formula, system, functional, remark, stable charge with the Fermi level at the VBM of Si0.75Ge0.25 [e], stable charge with the Fermi level at the CBM of Si0.75Ge0.25 [e]
interstitial H near the interface of HfO2/SiO2 on Si0.75Ge0.25(001) strained to Si, "0.1 Å into the Si0.75Ge0.25 from interface 1, the upper (001) face of Si0.75Ge0.25 against SiO2, bonded to 1 Ge + 1 Si at charge +1, bonded to 1 Si at charge -1", HSE06, one site in one model; shallow levels aren't counted, 1, -1